{"compound": "interstitial Ga in amorphous Ti37Al27C36", "system": "initially placed in the largest voids and relaxed, averaged over sites", "method": "DFT-r2SCAN", "remark": "a learned potential made the glass", "magnetic moment of Ga (at the easiest hop's saddle) [μB]": 0.0, "distance from Ga to its nearest atom (at the easiest hop's saddle) [Å]": 2.37}